r2SCAN meta-GGA gives Cs4 Cu1 Sb3 in P2₁ a crystallographic density D_x of 4.38 g/cm³, an E_compound − E_competing phases of 41 meV/atom and an energy of cohesion of 2.27 eV per atom.
r2SCAN meta-GGA gives Gd2 O5 Sr2 in P3̄m1 a crystallographic density D_x of 6.74 g/cm³, an E_compound − E_competing phases of 19 meV/atom and an energy of cohesion of 6.24 eV per atom.
r2SCAN+U+rVV10 gives TiCO3 in P21 a crystallographic density D_x of 3.13 g/cm³, an E_compound − E_competing phases of 48 meV/atom and a Fermi-level density of states of 0.02 per eV per atom.
r2SCAN meta-GGA gives Au1 Bi1 W5 in P4mm a crystallographic density D_x of 16.88 g/cm³, an E_compound − E_competing phases of 51 meV/atom and a Fermi-level density of states of 0.39 per eV per atom.
LAK predicts that Ca1 Li1 P1 in P6̄2m has a crystallographic density D_x of 2.22 g/cm³.
r2SCAN meta-GGA gives As1 Ca1 Cu1 in P6̄m2 a crystallographic density D_x of 4.92 g/cm³, an E_compound − E_competing phases of 44 meV/atom, an energy of cohesion of 3.86 eV per atom and a Fermi-level density of states of 0.26 per eV per atom.
r2SCAN+rVV10 predicts that O7 Ru1 Si2 in P2₁/c has a crystallographic density D_x of 3.23 g/cm³, an E_compound − E_competing phases of 61 meV/atom and an energy of cohesion of 5.78 eV per atom.
r2SCAN meta-GGA gives Cs1 In1 O2 in I4̄2d a crystallographic density D_x of 5.52 g/cm³ and an E_compound − E_competing phases of 2 meV/atom.
r2SCAN+U predicts that MnScHf2O5N in P31m has a crystallographic density D_x of 7.43 g/cm³, an E_compound − E_competing phases of 187 meV/atom and a Fermi-level density of states of 0.15 per eV per atom.
r2SCAN meta-GGA predicts that B1 Hf3 N5 in P4/ncc has a crystallographic density D_x of 11.33 g/cm³, an E_compound − E_competing phases of 240 meV/atom and an energy of cohesion of 6.99 eV per atom.
r2SCAN meta-GGA gives MnPdGa in P63/mmc a crystallographic density D_x of 8.56 g/cm³, an E_compound − E_competing phases of -31 meV/atom, an energy of cohesion of 3.90 eV per atom and a Fermi-level density of states of 0.31 per eV per atom.
LAK gives Rb3Na2SiP3 in Ibam a crystallographic density D_x of 2.86 g/cm³ and an E_compound − E_competing phases of 16 meV/atom.
r2SCAN+rVV10 predicts that Al1 Au6 P3 in P3̄ has a crystallographic density D_x of 11.51 g/cm³, an E_compound − E_competing phases of 142 meV/atom, an energy of cohesion of 3.78 eV per atom and a Fermi-level density of states of 0.23 per eV per atom.
r2SCAN+rVV10 gives Au1 Ni1 Te1 in C2/m a crystallographic density D_x of 11.63 g/cm³, an E_compound − E_competing phases of 41 meV/atom, an energy of cohesion of 3.84 eV per atom and a Fermi-level density of states of 0.47 per eV per atom.
r2SCAN meta-GGA gives Al3 Ba1 Ti5 in P4/mmm a crystallographic density D_x of 3.98 g/cm³, an E_compound − E_competing phases of 251 meV/atom, an energy of cohesion of 4.10 eV per atom and a Fermi-level density of states of 0.63 per eV per atom.
r2SCAN+rVV10 gives Fe1 Sc1 Se3 in C2/m a crystallographic density D_x of 4.62 g/cm³, an E_compound − E_competing phases of 77 meV/atom and an energy of cohesion of 4.55 eV per atom.
r2SCAN meta-GGA gives Ba2TiTaO6 in P4/mmm a crystallographic density D_x of 7.46 g/cm³, an E_compound − E_competing phases of 9 meV/atom, an energy of cohesion of 6.70 eV per atom and a Fermi-level density of states of 0.15 per eV per atom.
r2SCAN+rVV10 predicts that Cs1 Se3 V3 in P2₁/m has a crystallographic density D_x of 5.04 g/cm³, an E_compound − E_competing phases of 8 meV/atom, an energy of cohesion of 4.42 eV per atom and a Fermi-level density of states of 0.24 per eV per atom.
r2SCAN+rVV10 predicts that Fe2SBr2 in Pnma has a crystallographic density D_x of 4.88 g/cm³, an E_compound − E_competing phases of 20 meV/atom and an energy of cohesion of 3.79 eV per atom.
r2SCAN meta-GGA gives O3 Sc1 Sr2 in I4mm a crystallographic density D_x of 4.18 g/cm³, an E_compound − E_competing phases of 69 meV/atom, an energy of cohesion of 5.74 eV per atom and a Fermi-level density of states of 0.05 per eV per atom.
r2SCAN meta-GGA predicts that Rh1 Ta1 Zn1 in I4mm has a crystallographic density D_x of 12.90 g/cm³, an E_compound − E_competing phases of 159 meV/atom, an energy of cohesion of 5.28 eV per atom and a Fermi-level density of states of 0.53 per eV per atom.
r2SCAN+U gives Li1 Ni1 O4 Ru1 in Imma a crystallographic density D_x of 5.15 g/cm³, an E_compound − E_competing phases of 15 meV/atom and a Fermi-level density of states of 0.07 per eV per atom.
r2SCAN meta-GGA predicts that Nb11 O52 Tc7 in P1 has a crystallographic density D_x of 3.49 g/cm³, an E_compound − E_competing phases of 12 meV/atom and an energy of cohesion of 5.93 eV per atom.
r2SCAN meta-GGA gives Ge3 Pt1 in R3̄m a crystallographic density D_x of 8.65 g/cm³, an E_compound − E_competing phases of 46 meV/atom, an energy of cohesion of 4.54 eV per atom and a Fermi-level density of states of 0.20 per eV per atom.
HSE06 hybrid DFT gives Ac1 Al4 La3 O12 in I4/mmm a crystallographic density D_x of 7.17 g/cm³ and an E_compound − E_competing phases of 7 meV/atom.
r2SCAN+rVV10 predicts that O1 Sn2 in P2₁/c has a crystallographic density D_x of 6.64 g/cm³, an E_compound − E_competing phases of 76 meV/atom, an energy of cohesion of 4.16 eV per atom and a Fermi-level density of states of 0.23 per eV per atom.
r2SCAN meta-GGA gives Mn1 O1 S3 Sr2 in Cmc2₁ a crystallographic density D_x of 3.45 g/cm³, an E_compound − E_competing phases of 360 meV/atom and an energy of cohesion of 4.36 eV per atom.
In the lab, ClF3 (solid, Pnma) shows a density of 2.53 g/cm³ (153 K). rev-vdW-DF2 predicts that ClF3 in Cmc21 has a crystallographic density D_x of 2.51 g/cm³ and an E_compound − E_competing phases of 9 meV/atom.
r2SCAN+rVV10 predicts that Hg5 Pd3 Te1 in Ima2 has a crystallographic density D_x of 12.47 g/cm³, an energy of cohesion of 2.37 eV per atom and a Fermi-level density of states of 0.33 per eV per atom.
r2SCAN meta-GGA predicts that N1 Nb3 in Pnma has a crystallographic density D_x of 8.04 g/cm³, an E_compound − E_competing phases of 76 meV/atom, an energy of cohesion of 6.73 eV per atom and a Fermi-level density of states of 0.30 per eV per atom.
r2SCAN meta-GGA gives Al1 In4 N5 in Pna2₁ a crystallographic density D_x of 6.43 g/cm³, an E_compound − E_competing phases of 14 meV/atom and an energy of cohesion of 4.10 eV per atom.
r2SCAN meta-GGA gives Cr5 Ge1 in P3̄m1 a crystallographic density D_x of 6.98 g/cm³, an E_compound − E_competing phases of 30 meV/atom, an energy of cohesion of 3.53 eV per atom and a Fermi-level density of states of 0.50 per eV per atom.